DFT results

[hybrid DFT (HSE06)] Cs₂RbInF₆ in Fm3̄m, No. 225: computed smallest direct band-gap energy E_g,dir = 7.91 eV, computed band gap including spin-orbit coupling = 7.55 eV
[DFT (r2SCAN)] NdCrOSe₂ in C2/m, No. 12: second-order elastic constant C11 = 168 GPa, second-order elastic constant C12 = 69.8 GPa, second-order elastic constant C13 = 56.0 GPa, second-order elastic constant C22 = 175 GPa, second-order elastic constant C23 = 64.1 GPa, second-order elastic constant C33 = 181 GPa